formula; space group; functional; CIE L*; a* coordinate in CIELAB color space; CIELAB b* (+ yellow, − blue); chroma C*
Ti7Al; No. 225; r2SCAN; 78; 1; 2; 2
Pd2AuSn4; No. 166; r2SCAN; 85; -4; -3; 5
AgAu14Al; No. 123; r2SCAN; 85; 13; 23; 27
CaAgZn2; Cmcm; r2SCAN; 88; -2; 5; 5